Q: What does r2SCAN+rVV10 give for a neutral P atom on N's site in clean In-adatom InN(0001)-(2×2) surface (A = 1.30 nm² per surface cell)?
A: The net Bader charge on the P atom in the sixth atomic layer is -1.10 e.

Q: What does r2SCAN+rVV10 give for a neutral P atom on C's site in clean diamond(001)-2×1 (1.01 nm² cell) (remark: a carrier lies partly on the slab's underside; includes a rearrangement of the surface; the reference's carrier lies at the surface, so it depends on that one's depth)?
A: The Bader atomic charge of P in layer 1 is 1.49 e.

Q: What does r2SCAN+rVV10 give for the point defect P_i in galena (PbS) (space group Fm-3m)?
A: The Q_Bader(P), q = +3 is 0.97 e and the Q_Bader(P), q = -1 is -0.22 e.